| Formula | Space group | System | Functional | Remark | Result |
|---|---|---|---|---|---|
| Ni2Al3 | P-3m1 | dissolved Hf, rich limits set by the pure elements or spontaneous vacancies, ignoring other compounds | r²SCAN | this method missed its lab check; this route is in doubt | equilibrium activation energy of diffusion by Al vacancies, from its most stable site (Ni-rich) 2.74 eV; equilibrium activation energy of diffusion by Al vacancies, from its most stable site (Al-rich) 3.81 eV |
| PtAl2 | Fm-3m | dissolved Ga, rich limits set by the pure elements or spontaneous vacancies, ignoring other compounds | RPBE on r²SCAN geometries | the same calculation in r2SCAN missed its lab check | equilibrium activation energy of diffusion by Al vacancies, from its most stable site (Pt-rich) 1.64 eV; equilibrium activation energy of diffusion by Al vacancies, from its most stable site (Al-rich) 3.81 eV |